Formula & Space group & Case & Method & Remark & Result \\
\hline
HfO4Zr & Pc, no. 7 & vacancy–F complex (V_{O}–F_{O}), chemically ordered alloy, most stable configuration at every charge state & DFT (r2SCAN) & not checked against measurements & lowest principal value of the elastic dipole (positive if it expands the crystal) (charge -3, Fermi level at the valence band top) -4.1 eV; middle principal value of the elastic dipole (positive if it expands the crystal) (charge -3, Fermi level at the valence band top) 14.9 eV; highest principal value of the elastic dipole (positive if it expands the crystal) (charge -3, Fermi level at the valence band top) 21.3 eV \\
bare Ru(0001) & - & surface Ru atom (bonded to 9 Ru, and to O of the adsorbate; level with the adsorbate-free surface's top heavy atom; one of 2 alike) beside the adsorbed product of the step OMe* → H2C=O* + H* (earlier: OMe is adsorbed alone), coverage 0.99 per nm² & r2SCAN on r2SCAN+rVV10 geometries & the product may have lower forms & Bader charge of Ru (ground state) 0.16 e; Bader charge of Ru (with the core hole, counting its charge) -0.13 e \\
gaseous La(acnac)3 & - & acnac: 4-methylamino-3-penten-2-onato & PBE0-D3(BJ) & - & shortest La-N distance (centre to ligand) 2.556 Å; longest La-N distance (centre to ligand) 2.594 Å; shortest La-O distance (centre to ligand) 2.344 Å; longest La-O distance (centre to ligand) 2.355 Å; intrinsic atomic orbital charge on the central La 1.29 e; Bader charge on the central La 2.25 e \\
diamond cubic Si & Fd-3m & Al on Si's site next to Al on Si's site, charge -1, spin 1/2, about D3d symmetry, nucleus: Si with 4 Si at 2.35 to 2.36 Å, 3.74 Å from the atom with the most spin, mean of 6 alike & hybrid DFT (HSE06) & the isotropic part lacks core polarization & isotropic ²⁹Si hyperfine coupling a -16.7 MHz; axial ²⁹Si hyperfine coupling b (A∥ = a + 2b) -3.44 MHz \\
polar orthorhombic (Pca21) Hf0.5Zr0.5O2 with La on 6.25% of the cation sites and compensating vacancies on 1.56% of the O sites & - & clamped to the polar phase's (001) plane at 0% biaxial strain, in its own lowest orientation, one quasi-random Hf15Zr15La2O63 cell & DFT (LDA) & not checked against measurements & shortest edge of the pseudocubic cell 5.022 Å; middle edge of the pseudocubic cell 5.059 Å; longest edge of the pseudocubic cell 5.225 Å \\
aluminum-doped 4H-SiC (P6_3mc) containing 3.0×10²¹ cm⁻³ of substitutional Al_Si (6.25% of that sublattice) & - & ordered neutral h-site dopants, 4 C neighbors, undoped-host lattice (r2SCAN), site sym. 3m, w/o SOC & LAK on r2SCAN geometries & the same calculation in HSE06 missed its lab check; another form is close in energy, and other methods may prefer it & calculated change in the band gap (undoped host with as many holes in jellium) 0.077 eV; optical effective mass (undoped host with as many holes in jellium) 1.13 m_e; unscreened plasma energy (undoped host with as many holes in jellium) 1.92 eV \\
gas-phase reaction B(OtBu)3 → B(OH)(OtBu)2 + Me2C=CH2 & - & - & PBE0-D3(BJ) & not checked against measurements & activation enthalpy at 298 K (one step) 232.3 kJ/mol; activation entropy at 298 K and 1 bar (one step) 31 J/(mol K) \\
a 6-atom Pt cluster on bare MgO(100) & - & lowest heaped or upright form & r2SCAN+rVV10 & - & shortest Pt-Pt distance within the cluster 2.39 Å; shortest distance to a surface O atom 2.11 Å; net Bader charge on the cluster -0.77 e; net Hirshfeld spin moment on the cluster 2.0 μB; adhesion energy against the free cluster frozen in this shape (positive if bound) 5.94 eV \\
incorporated water (one molecule, as H2O or two hydroxyls) in amorphous In-Ga-Zn-O with [In]:[Ga]:[Zn] = 1:1:2 & - & at a site beside a void where it rests at charge 0 as two hydroxyls, with O bonded to Ga at 1.88 Å, In at 2.18 Å, and O bonded to Zn at 1.99 Å, Ga at 2.06 Å, Zn at 2.09 Å, Fermi level at the conduction band minimum, against water vapour & DD-PBE0 & a learned potential made the glass; not checked against measurements, and a related check on crystals missed; without dispersion; one site in one model & formation energy (charge 0) -0.52 eV \\
AlN(0001), with NH2 on three in four of the top Al atoms and NH3 on the rest, carrying the product of N-H* + Mo(NtBu)2(NMe2)2 → N-Mo(NtBu)2(NMe2)* + HNMe2 & - & H2 adsorbed, 1.00 nm² cell & transition-state theory on ωB97M-V//r2SCAN+rVV10 & not checked against measurements; the polar slab has an unscreened field; the precursor's own reaction is doubtful & Arrhenius activation energy of molecular desorption (250 °C) 0.05 eV; log10 of the rate constant of molecular desorption in s⁻¹ (150 °C) 11.2; log10 of the rate constant of molecular desorption in s⁻¹ (250 °C) 11.3; log10 of the rate constant of molecular desorption in s⁻¹ (350 °C) 11.4; log10 of the rate constant of molecular desorption in s⁻¹ (450 °C) 11.4 \\
CoSi2(111) slab with one As atom substituted at the Co site 0.7 Å below its Si-terminated surface & - & arsenic relaxes away from the ideal site & BEEF-vdW on rescaled rev-vdW-DF2 geometries & the same calculation in rev-vdW-DF2 missed its lab check on pure metals; the thin clean slab is slightly more stable with its upper planes slid & substitution energy (As taken from gaseous AsH3 minus 3/2 H2, Co returned to ferromagnetic solid Co) 0.24 eV; segregation energy (from the like site 3.8 Å deep, negative if this site is favored) -1.39 eV \\
gas-phase dissociation SbH2(SMe)⁺ → SbH(SMe)⁺ + H & - & - & ωB97M-V//ωB97X-D3(BJ) & not checked against measurements & dissociation energy at 0 K 1.56 eV \\
gas-phase formation of IrHF5 and SiH3SiH2F from IrF6 and Si2H6 via ligand exchange & - & - & ωB97X-D3(BJ) & - & reaction entropy at 298 K and 1 bar 49.0 J/(mol K); zero-point contribution to the reaction enthalpy 0.5 kJ/mol \\
Mn adatom on a free-standing 1H-WSe2 monolayer with a nearest-neighbour Se divacancy in the top layer & - & adsorption site on approach from below & r2SCAN+rVV10 & this method missed its lab check & height above the sheet's mid-plane -3.41 Å \\
the aqueous cleavage of the Si-O bond of Si(OH)3-OSi(OH)3 (a cluster model of SiO2) by acid hydrolysis with H3O⁺ & - & 2 further explicit waters, etchant at 1 mol/L, associative path & ωB97M-V/SMD//B3LYP-D4 & this method missed its lab check; in ωB97M-V/SMD it lies below a neighboring minimum, so is no barrier from that side; probably too high, as the hydronium must stay beside the bond & Gibbs energy of the first transition state relative to the separated reactants (Si-O forms and H transfer, 25 °C) 74.9 kJ/mol \\
reaction ZrCl4(PH3)⁺(g) → ZrCl3(PH3)⁺(g) + Cl(g) & - & - & ωB97M-V//ωB97X-D3(BJ) & not checked against measurements & dissociation energy at 0 K 1.47 eV \\
reaction Al(MeCp)(CH3)* → Al(CH3)* + (MeCp)* on Al/Sc-terminated Al3Sc(111) & - & - & harmonic transition-state theory on optB88-vdW//rev-vdW-DF2 & the same calculation in rev-vdW-DF2 missed its lab check on barriers; the saddle has no imaginary mode on a rigid slab & log10 of the forward rate constant in s⁻¹ (200 °C) 11.4; log10 of the forward rate constant in s⁻¹ (300 °C) 11.7; log10 of the forward rate constant in s⁻¹ (400 °C) 11.9; log10 of the backward rate constant in s⁻¹ (300 °C, per site at unit coverages) 4.5 \\
diamond (C) & - & interstitial K & DD-RSH-CAM & the carriers may be the host's own; a lower state may be missing; a further charge may be stable; this method missed its lab check & highest stable charge 1 e; lowest stable charge 0.00 e \\
gaseous InH2(NHMe) & - & name: dihydrido(methylamido)indium & binary-encounter-Bethe (BEB) theory on Hartree-Fock orbitals with an ωB97M-V threshold & not checked against measurements & electron-impact ionization rate coefficient (Maxwellian electrons, kT = 2 eV) 4.2e-16 m³/s; electron-impact ionization rate coefficient (Maxwellian electrons, kT = 3 eV) 2.8e-15 m³/s; electron-impact ionization rate coefficient (Maxwellian electrons, kT = 5 eV) 1.6e-14 m³/s; electron-impact ionization rate coefficient (Maxwellian electrons, kT = 10 eV) 7.5e-14 m³/s \\
clean (110) facet of Mo & - & reaction MoO2Cl2 → MoO2Cl2* (between the inhibitors) at a full inhibitor layer of pivalic acid (bound by tBuCOOH → C5H9O* + O* + ½ H2; 2.6 per nm²), lateral cell area: 1.54 nm² & rev-vdW-DF2//r2SCAN+rVV10 & not checked against measurements; the inhibitors move aside, over an unknown barrier & reaction energy (from the separated reactants to the adsorbed products) -1.92 eV \\
thermal ALD of CuAl2 on Al-terminated θ-CuAl2(001) from Cu(P(CH3)3)(acac), then AlH3(N(CH3)3) & - & doses: 10 Pa for 2 s then 100 Pa for 10 s, with 5 s purges, acac: acetylacetonate & a mean-field microkinetic model on optB88-vdW//rev-vdW-DF2 (worse than guessing on published processes) & this model missed its lab check; the precursor already loosens a ligand as it lands; the model has no sink for the precursor's carbon, so any that stays limits growth; saturation is unsure, as dense layers rebuild the surface; the cycles deposit an excess of the co-reactant's metal, with solid Al2O3 favoured; the co-reactant alone keeps depositing its own metal & net Al growth per cycle (400 °C) 5.1e+06 atoms/nm²; net Cu growth per cycle (400 °C) 0.00 atoms/nm² \\
gaseous bis(acetylacetonato)nickel (Ni(acac)2) & - & O atom (bonded to C and Ni; one of 4 alike), isolated-molecule calculation & r2SCAN on r2SCAN+rVV10 geometries & - & Bader charge of O (ground state) -1.12 e; Bader charge of O (with the core hole, counting its charge) -0.70 e \\
Ge (Fd-3m) with P on 1.85% of the Ge sites (8.1×10²⁰ cm⁻³) & - & periodic array of neutral dopants, at the undoped r2SCAN lattice, conduction band edge taken at L & DFT (r2SCAN) & not checked against measurements & change from spin-orbit coupling in the Fermi level's depth in the band (undoped host with as many electrons in rigid bands) 0.000 eV \\
clean (100)-oriented TiN surface & - & MoF6 adsorbed on a full inhibitor layer of butylphosphonic acid (bound by BuPO3H2 → PC4H10O3* + ½ H2; 5.6 per nm²), less one molecule per cell,, lateral cell area: 1.78 nm² & transition-state theory on optB88-vdW//r2SCAN+rVV10 & not checked against measurements; it binds more strongly between the inhibitors; the adsorbed precursor is ionized, so this holds only at about one per cell; with estimated vibrations & Arrhenius activation energy of molecular desorption (400 °C) 1.41 eV; log10 of the rate constant of molecular desorption in s⁻¹ (250 °C) 1.7; log10 of the rate constant of molecular desorption in s⁻¹ (400 °C) 4.8; log10 of the rate constant of molecular desorption in s⁻¹ (550 °C) 6.7 \\
F on O's site in amorphous InGaZnO4 & - & at an O site originally bonded to Ga at 1.85 Å, Zn at 2.05 Å, In at 2.16 Å, In at 2.55 Å, Fermi level at the conduction band minimum, against ½F2 and ½O2 & DFT (r2SCAN) & a learned potential made the glass; not checked against measurements; one site in one model; in a larger cell the conduction band may take its electrons & formation energy (charge -1) 0.65 eV \\
SiH2Cl2 adsorbed on monolayer WSe2 (freestanding) & - & adsorbed as the whole molecule, 0.66 per square nanometre & rev-vdW-DF2//r2SCAN+rVV10 & not checked against measurements & adsorption energy (negative if bound) -0.31 eV \\
CH3CC(a) → CH2CC(a) + H(a) on the Si-terminated (10-12) face of TaSi2 & - & - & r2SCAN+rVV10//rev-vdW-DF2 & the same calculation in rev-vdW-DF2 missed its lab check & activation barrier from the adsorbed reactant 1.40 eV \\
reaction NiCp2* → Ni(cyclo[CCHCHCHCH])(Cp)* + H* on Ni/Si-terminated NiSi(111) precovered with 1.9 (Cp) per nm² & - & simulation cell of 1.54 nm² in the surface plane & optB88-vdW//rev-vdW-DF2 & the same calculation in rev-vdW-DF2 missed its lab check on clean surfaces' barriers; any barrier to entering the layer is left out & energy of the transition state relative to the gas-phase reactant -0.61 eV \\
Al2SiO5 on (0001)-oriented GaN & - & Ga atom (bonded to 4 N at 1.89 to 1.95 Å; 1.7 Å into the GaN from the interface at the N face (000-1) of GaN) in a stack & r2SCAN ΔSCF on HSE06 geometries & atoms' shifts narrowly missed their lab check; one small model of the interface & core-level Ga 2p binding-energy shift (relative to the mean line inside the GaN) 0.08 eV \\
dissociation of adsorbed CH3N(CH3)CHO into adsorbed CH3N(CH)CH3 and O on Cu(111) & - & - & RPBE//rev-vdW-DF2 & not checked against measurements & reaction energy (each species adsorbed separately) 1.64 eV \\
methylated amorphous SiO2 (a model of SiOCH), with 2.8 Si-CH3 and 1.4 OH per nm², carrying the product of O-H* + Ru(EtCp)(dmpd) → O-Ru(EtCp)* + Hdmpd & - & H2 adsorbed, lateral cell area: 1.45 nm² & r2SCAN+rVV10 & one patch of a glass that a learned potential made; the precursor's own reaction is doubtful; the slab may have a lower form & change in the cell's dipole moment on adsorption (positive if its positive end points outward) 0.06 e Å; zero-point correction to the adsorption energy 0.15 eV; harmonic entropy of adsorption (250 °C, 1 bar) -121 J/(mol K) \\
the gas-phase dissociative ionization e⁻ + COS → CO + S⁺ + 2 e⁻ & - & - & CCSD(T)//ωB97X-D3(BJ) & not checked against measurements & thermochemical threshold energy at 0 K 13.31 eV \\